Calculated properties

MgCdW2O8 (P2, no. 3) by PBE => electron effective mass 2.56 m_e
ordered InP0.5As0.5 (P3m1, no. 156) by RPBE => bulk modulus B_0 49 GPa
VGe2Sb (R3m, no. 160) by SCAN => electronic DOS in a window of about ±0.2 eV centered on the Fermi energy 0.710 states/eV per atom, Fermi-surface average of v_F 2.659 10⁵ m/s
SnGeSSe, nanosheet, in-plane ε_xx = ε_yy = +4% by LAK (remark: doubtful) => valence band maximum below the vacuum level 5.21 eV
Ag3Cu3Sn2 (Pm, no. 6), ε_[001] = -0.8%, uniaxial by PBEsol => volume per atom 16.1 Å³/atom
TaW2MoS8 (Pmm2, no. 25), ε_[100] = +2.4%, uniaxial by LDA => electronic DOS in a window of about ±0.4 eV centered on the Fermi energy 0.220 states/eV per atom
Cr3FeO6 (R3, no. 146), biaxially strained by -3% in the (0001) plane by PBE => volume per atom 9.6 Å³/atom
half-Heusler NbCoSn, +1.5% biaxial strain in (001), no Poisson relaxation by PET-OMat-S+D3(BJ) (machine-learned potential) => E_strain 9.125 meV/atom, mean biaxial stress (tension positive) 5.574 GPa